First-principles data

crystal  space group  system  method  remark  result
Ta  Im-3m  bound vacancy–oxygen pair, O coordinated by 5 Ta, vacancy formation energy included, O from H2O releasing H2  r2SCAN+rVV10 on rescaled r2SCAN geometries  not checked against measurements  dissolution energy neglecting zero-point vibrations 0.49 eV; solution energy with zero-point vibrational energy (ZPVE) evaluated at the r2SCAN level 0.27 eV
rearranged configuration of clean monoclinic HfO2(001) after HCl adsorption at 11.4 molecules/nm²  -  surface unit cell of 1.05 nm²  r2SCAN+rVV10  a rebuilt layer, which a real surface needn't reach  mean Bader charge of added Cl bonded to 1 Hf -0.65 e; average Cl-Hf distance for added Cl with 1 bonded Hf neighbors 2.428 Å